According to rev-vdW-DF2, the loss of one H atom from adsorbed CH₃CHOH to the Mo(110) surface, leaving CH₃CHO* and H* has an O-H bond length in the transition state (breaking bond) of 1.31 Å, a modulus of the imaginary harmonic frequency of the transition structure on a rigid slab of 1345 1/cm, a net adsorbate charge at the transition state from Bader analysis of -0.76 e and a zero-point vibrational energy correction to the forward reaction barrier of -0.22 eV. At the rev-vdW-DF2 level, the elementary step CH₃CH₂OH* + Cl* → CH₃CH₂O* + HCl* on Cu(111) shows an O-H bond length in the transition state (breaking bond) of 2.18 Å, a transition-state H–Cl distance for the bond being formed of 1.31 Å, a modulus of the imaginary harmonic frequency of the transition structure on a rigid slab of 84 1/cm, a net adsorbate charge at the transition state from Bader analysis of -0.60 e and a zero-point vibrational energy correction to the forward reaction barrier of -0.12 eV. At the rev-vdW-DF2 level, the reaction CHCOH* → CHCO* + H* on Co(0001) shows an O-H bond length in the transition state (breaking bond) of 1.37 Å, a modulus of the imaginary harmonic frequency of the transition structure on a rigid slab of 1448 1/cm, a net adsorbate charge at the transition state from Bader analysis of -0.83 e and a zero-point vibrational energy correction to the forward reaction barrier of -0.21 eV. According to rev-vdW-DF2, the reaction COOH* → CO2* + H* on Ru/Si-terminated CsCl-type RuSi(110) has an O-H bond length in the transition state (breaking bond) of 1.43 Å, a modulus of the imaginary harmonic frequency of the transition structure on a rigid slab of 1278 1/cm, a net adsorbate charge at the transition state from Bader analysis of -0.89 e and a zero-point vibrational energy correction to the forward reaction barrier of -0.22 eV. At the rev-vdW-DF2 level, the reaction Hacac* → acac* + H* on Al-terminated θ-CuAl2(001) (Hacac: acetylacetone (enol), acac: acetylacetonate) shows an O-H bond length in the transition state (breaking bond) of 1.27 Å, a modulus of the imaginary harmonic frequency of the transition structure on a rigid slab of 1228 1/cm, a net adsorbate charge at the transition state from Bader analysis of -2.54 e and a zero-point vibrational energy correction to the forward reaction barrier of -0.18 eV. At the rev-vdW-DF2 level, the reaction CH3OH* → CH3O* + H* on Al-terminated Al3Ta(110) shows an O-H bond length in the transition state (breaking bond) of 1.32 Å, a modulus of the imaginary harmonic frequency of the transition structure on a rigid slab of 1272 1/cm, a net adsorbate charge at the transition state from Bader analysis of -0.77 e and a zero-point vibrational energy correction to the forward reaction barrier of -0.20 eV. At the rev-vdW-DF2 level, the dissociation step acacH(ad) → acac(ad) + H(ad) on the Ru(10-11) facet (Hacac: acetylacetone (enol), acac: acetylacetonate) shows an O-H bond length in the transition state (breaking bond) of 1.24 Å, a modulus of the imaginary harmonic frequency of the transition structure on a rigid slab of 1317 1/cm, a net adsorbate charge at the transition state from Bader analysis of -0.88 e and a zero-point vibrational energy correction to the forward reaction barrier of -0.20 eV. According to rev-vdW-DF2, cleavage of hydrogen from surface-bound WO(OH), with WO₂ and H both staying adsorbed, on tetragonal WSi₂(112) terminated by silicon has an O-H bond length in the transition state (breaking bond) of 1.33 Å, a modulus of the imaginary harmonic frequency of the transition structure on a rigid slab of 1492 1/cm, a net adsorbate charge at the transition state from Bader analysis of -0.83 e and a zero-point vibrational energy correction to the forward reaction barrier of -0.14 eV. At the rev-vdW-DF2 level, *H₂O + *I → *HI + *OH on the mixed Al/Ir-terminated IrAl(110) surface (remark: the saddle is mainly another motion than the bond's breaking) shows an O-H bond length in the transition state (breaking bond) of 3.23 Å, a transition-state H–I distance for the bond being formed of 1.67 Å, a modulus of the imaginary harmonic frequency of the transition structure on a rigid slab of 57 1/cm, a net adsorbate charge at the transition state from Bader analysis of -0.64 e and a zero-point vibrational energy correction to the forward reaction barrier of -0.15 eV. At the rev-vdW-DF2 level, the loss of one H atom from adsorbed COH to the Rh(111) surface, leaving CO* and H* shows an O-H bond length in the transition state (breaking bond) of 1.34 Å, a modulus of the imaginary harmonic frequency of the transition structure on a rigid slab of 1600 1/cm, a net adsorbate charge at the transition state from Bader analysis of -0.21 e and a zero-point vibrational energy correction to the forward reaction barrier of -0.17 eV. According to rev-vdW-DF2, the reaction CH3CH(OH)CH2NCH2* → CH3CH(O)CH2NCH2* + H* on Ni-terminated δ-Ni2Si(100) (axes b < a < c) has an O-H bond length in the transition state (breaking bond) of 1.61 Å, a modulus of the imaginary harmonic frequency of the transition structure on a rigid slab of 719 1/cm, a net adsorbate charge at the transition state from Bader analysis of -0.98 e and a zero-point vibrational energy correction to the forward reaction barrier of -0.18 eV. According to rev-vdW-DF2, CH₃C(CH)OH(a) → CH₃C(CH)O(a) + H(a) on the Si-terminated (111) face of NiSi₂ has an O-H bond length in the transition state (breaking bond) of 1.29 Å, a modulus of the imaginary harmonic frequency of the transition structure on a rigid slab of 1354 1/cm, a net adsorbate charge at the transition state from Bader analysis of -1.11 e and a zero-point vibrational energy correction to the forward reaction barrier of -0.19 eV. According to rev-vdW-DF2, the elementary step CH₃OH* + Cl* → CH₃O* + HCl* on W(110) has an O-H bond length in the transition state (breaking bond) of 3.94 Å, a transition-state H–Cl distance for the bond being formed of 1.31 Å, a modulus of the imaginary harmonic frequency of the transition structure on a rigid slab of 116 1/cm, a net adsorbate charge at the transition state from Bader analysis of -0.51 e and a zero-point vibrational energy correction to the forward reaction barrier of -0.15 eV. At the rev-vdW-DF2 level, the loss of one H atom from adsorbed H₂O to the Al/Co-terminated CoAl(110) surface, leaving OH* and H* shows an O-H bond length in the transition state (breaking bond) of 1.32 Å, a modulus of the imaginary harmonic frequency of the transition structure on a rigid slab of 1201 1/cm, a net adsorbate charge at the transition state from Bader analysis of -0.56 e and a zero-point vibrational energy correction to the forward reaction barrier of -0.20 eV. According to rev-vdW-DF2, H₂O(a) → OH(a) + H(a) on the Al-terminated (110) face of Al₃Ti has an O-H bond length in the transition state (breaking bond) of 1.33 Å, a modulus of the imaginary harmonic frequency of the transition structure on a rigid slab of 1266 1/cm, a net adsorbate charge at the transition state from Bader analysis of -0.93 e and a zero-point vibrational energy correction to the forward reaction barrier of -0.18 eV. At the rev-vdW-DF2 level, COOH* → CO₂* + H* on the Si-terminated (10-11) surface of hexagonal MoSi₂ shows an O-H bond length in the transition state (breaking bond) of 1.41 Å, a modulus of the imaginary harmonic frequency of the transition structure on a rigid slab of 1150 1/cm, a net adsorbate charge at the transition state from Bader analysis of -1.29 e and a zero-point vibrational energy correction to the forward reaction barrier of -0.21 eV.